Calculated properties

With RPBE//rev-vdW-DF2, we obtain for BOC(CH₃)(CHC(CH₃)(O)) on Ru(0001) (remark: the same calculation in rev-vdW-DF2 missed its lab check; some starts fell apart, so it may be short-lived) a formation energy (against BH3(g), H2O(g), CH4(g) and H2(g)) of 4.82 eV.